First-principles data

orthorhombic CN3Ta2V2 [Pmm2]
functional: PBEsol+DMFT
maximum dynamically screened moment of a d shell in the paramagnetic state: 0.315 μB
largest instantaneous d-shell magnetic moment: 1.773 μB
mass enhancement m*/m: 1.336

orthorhombic BaBi2S4 [Cmcm]
functional: PBEsol
remark: without LO-TO splitting
highest-frequency Γ mode without LO–TO splitting: 293 1/cm